{"compound": "Mn₂GaC MAX phase", "method": "PET-OMat-S (machine-learned potential)", "shear modulus (Hill average) [GPa]": 90.14, "Young's modulus (Hill average) [GPa]": 226.8, "elastic constant C11 [GPa]": 268.0, "elastic constant C12 [GPa]": 91.72, "elastic constant C13 [GPa]": 104.2, "elastic constant C33 [GPa]": 268.0}
{"compound": "LaPdCuZn", "space_group": "R3m", "system": "-3.6% biaxial strain in the (11-20) plane", "method": "GGA-PBEsol", "remark": "without LO-TO splitting", "top optical phonon [cm-1]": 228}